{"formula": "Y3AuAl3Si2 (10-10) surface", "sg": "No. 189", "case": "17.9 Å thick layer", "xc": "GGA-PBEsol", "γ_surf [J m⁻²]": 1.26}